DFT results

OH-terminated α-cristobalite SiO₂(101) with 4.9 single Si-OH groups per nm², band of the antisymmetric C-H stretch of CH3 bonded to N (the lower in wavenumber of 2 such; 3 modes per cell) at the reacting site after the step O-SiMe3* + Sn(NMe2)4 → O-Sn(NMe2)3* + SiMe3(NMe2) (earlier: SiMe3(NMe2) binds at O-H and loses NMe2 as HNMe2), in-plane cell area of 1.6 nm² by r2SCAN+rVV10 (remark: not checked against measurements; the product may have lower forms) -> IR intensity per cell with the field normal to the surface 18 km/mol